DFT results

Crystal & Case & Method & Remark & Weakening of adsorption relative to the clean surface (positive if weaker) [eV] \\
\hline
Ir(C$_{2}$H$_{4}$)$_{2}$(acetylacetonato) complex on Ir(111) pre-dosed with 7.4 O per nm² & 1.61 nm² cell, acac: acetylacetonate & rev-vdW-DF2 & this method missed its lab check on clean surfaces; it may split as it lands & 0.85 \\
C2H5 adsorbed on Mo(110) precovered with 1.1 PhMe per nm² & 1.75 nm² cell & rev-vdW-DF2 & this method missed its lab check on clean surfaces; the clean surface's cell may differ in width & 0.10 \\
H$_{2}$* on CH$_{2}$CHCH$_{2}$-precovered Ru(0001), 2.9 CH$_{2}$CHCH$_{2}$ nm⁻² & 1.02 nm² cell & r²SCAN+rVV10//rev-vdW-DF2 & the same calculation in rev-vdW-DF2 missed its lab check on clean surfaces; it may split as it lands & 0.09 \\
CH3CH2O adsorbed on Rh(111) precovered with 1.9 acac per nm² & 1.57 nm² cell, acac: acetylacetonate & rev-vdW-DF2 & this method missed its lab check on clean surfaces; the clean surface's cell may differ in width & 0.12 \\